Cmcm ZrTe5(010) on F-43m GaAs(111)B was studied in r2SCAN+rVV10 with HSE06 band edges (remark: this method failed a lab check: a barrier's change between two metals on one substrate), where its electron Schottky barrier equals 1.14 eV and its hole Schottky barrier equals 0.171 eV. Pm-3m Ti3AlC(100) on Pm-3m NbO(100) was studied in r2SCAN+rVV10, where its interfacial work of separation equals 5.23 J/m^2, its shortest interatomic distance across the interface equals 2.17 Å and its Φ(Ti$_3$AlC) − Φ(NbO) equals 0.991 eV. hexagonal molybdenum diselenide (0001) covered by rhombohedral scandium chloride (0001) was studied in r2SCAN+rVV10, where its interfacial work of separation equals 0.208 J/m^2, its shortest interatomic distance across the interface equals 3.59 Å and its interface dipole equals -0.0311 eV. the bismuth scandate–BiYO$_3$ heterointerface, coherently strained to (001)-oriented LaInO$_3$ was studied in a dielectric-dependent hybrid + spin-orbit coupling, where its E$_v$(BiScO$_3$) - E$_v$(BiYO$_3$) equals -0.343 eV, its computed energy gap of BiScO$_3$ equals 3.42 eV and its computed energy gap of BiYO$_3$ equals 3.60 eV. The (150) surface of LaMnSi2 [Cmcm] was studied in r2SCAN, where its surface formation energy equals 1.01 J/m^2. Within r2SCAN+rVV10 with HSE06 band edges, Cmce P(010) on Pnma LaGaO3(100) is found to have an E$_v$(P) - E$_v$(LaGaO$_3$) of 2.82 eV and an E$_c$(P) - E$_c$(LaGaO$_3$) of -2.29 eV. Within r2SCAN+rVV10, cubic gadolinium gallium garnet (110) covered by titanium disilicide (010) (Cmcm) is found to have a shortest interatomic distance across the interface of 1.78 Å and an interface dipole of 1.89 eV. Within r2SCAN, Ni$_5$SrP$_2$ [Immm] is found to have a bulk modulus of 123 GPa. rhombohedral aluminum carbide (0001) covered by monoclinic CaGa$_4$O$_7$(20-1) was studied in r2SCAN+rVV10, where its interfacial work of separation equals 1.49 J/m^2, its shortest interatomic distance across the interface equals 1.86 Å and its interface dipole equals 0.0527 eV. D03 LaMg$_3$(110) covered by hexagonal magnesium(10-10), coincidence cell 2 was studied in r2SCAN+rVV10, where its interfacial work of separation equals 1.48 J/m^2, its shortest interatomic distance across the interface equals 2.88 Å and its Φ(Mg) − Φ(LaMg$_3$) equals 0.0159 eV. Within r2SCAN+rVV10, β-BiF$_3$(101) covered by orthorhombic yttrium fluoride (101) is found to have an interfacial work of separation of 1.48 J/m^2, a shortest interatomic distance across the interface of 2.24 Å and an interface dipole of -0.182 eV. SnHf$_3$O$_8$ [P2] was studied in r2SCAN+rVV10 with HSE06's edges, where its electron Schottky barrier at the Al(111) contact from r2SCAN+rVV10 with HSE06 band edges equals 1.72 eV and its p-type Schottky barrier height with Al(111) (r2SCAN+rVV10, HSE06 band edges) equals 3.86 eV. Within r2SCAN+rVV10, cubic sodium chloride (110) covered by orthorhombic copper germanide (001) (remark: this method failed a lab check: work of separation) is found to have an interfacial work of separation of 0.386 J/m^2. α-CaF$_2$(110) covered by Cu3Au-type NbIr$_3$(110) was studied in r2SCAN+rVV10 (remark: this method failed a lab check: work of separation), where its interfacial work of separation equals 1.40 J/m^2. Within r2SCAN+rVV10, the zinc oxide (10−10)/copper(111) interface is found to have a metal–substrate distance of 2.05 Å. cubic dititanium carbide (100) covered by pyrite-type palladium diarsenide (100) was studied in r2SCAN+rVV10, where its interfacial work of separation equals 2.72 J/m^2, its shortest interatomic distance across the interface equals 2.09 Å and its Φ(PdAs$_2$) − Φ(Ti$_2$C) equals 0.972 eV. Ge/Al0.0625Ga0.9375As0.375P0.625 on GaAs(110) was studied in HSE06 + spin-orbit coupling (remark: this method failed a lab check: barrier for electrons), where its E$_c$(Al$_{0.0625}$Ga$_{0.9375}$As$_{0.375}$P$_{0.625}$) - E$_c$(Ge) equals 0.197 eV. the hexagonal yttrium disilicide (10-10)/cubic boron arsenide (110) contact was studied in r2SCAN+rVV10 with HSE06 band edges (remark: this method failed a lab check: a barrier's change between two metals on one substrate), where its electron Schottky barrier equals 1.12 eV and its hole Schottky barrier equals 0.634 eV. Within r2SCAN+rVV10 with HSE06 band edges, P-3m1 Pr2O3(0001) on I4/mmm Ca4Bi2O(001) (remark: 4f levels left out) is found to have an E$_v$(Pr$_2$O$_3$) - E$_v$(Ca$_4$Bi$_2$O) of -3.26 eV and an E$_c$(Pr$_2$O$_3$) - E$_c$(Ca$_4$Bi$_2$O) of 1.01 eV. P4/nmm Ta2Se(001) on Fd-3m C(100) was studied in r2SCAN+rVV10, where its shortest interatomic distance across the interface equals 1.95 Å. rhombohedral yttrium oxyfluoride (0001) covered by cubic rhodium silicide (100), coincidence cell 2 was studied in r2SCAN+rVV10 (remark: this method failed a lab check: work of separation), where its interfacial work of separation equals 0.508 J/m^2. Within r2SCAN+rVV10 with HSE06 band edges, the 3C-Ag(100)/orthorhombic ruthenium diphosphide (101) contact (remark: this method failed a lab check: a barrier's change between two metals on one substrate) is found to have an electron Schottky barrier of 0.433 eV and a hole Schottky barrier of 0.612 eV. Within r2SCAN+rVV10, monoclinic Lu$_2$WO$_6$(100) covered by orthorhombic ruthenium diphosphide (010) is found to have an interfacial work of separation of 0.831 J/m^2, a shortest interatomic distance across the interface of 1.59 Å and an interface dipole of 1.55 eV. hexagonal silicon nitride (10-10) grown on trigonal GST(0001) was studied in r2SCAN+rVV10 with HSE06 band edges, where its E$_v$(Si$_3$N$_4$) - E$_v$(Ge$_2$Sb$_2$Te$_5$) equals -1.85 eV and its E$_c$(Si$_3$N$_4$) - E$_c$(Ge$_2$Sb$_2$Te$_5$) equals 3.60 eV.